| Formula | Symmetry | Functional | Gap slope with pressure [meV/GPa] | Calculated gap slope with log volume [eV] | Calculated least direct gap slope with log volume [eV] | Hydrostatic bulk modulus [GPa] |
|---|---|---|---|---|---|---|
| tetragonal MgHgTe2 | P-4m2 | r2SCAN+rVV10 | 69.9 | -2.83 | -2.83 | 40.5 |
| orthorhombic PtS2 | Pbca | r2SCAN+rVV10 | -128 | 4.26 | 6.16 | 33.3 |